Simulation summary

trigonal hafnium molybdate (P-3m1) was studied in r²SCAN+rVV10, where its E_f equals -2.55 eV/atom.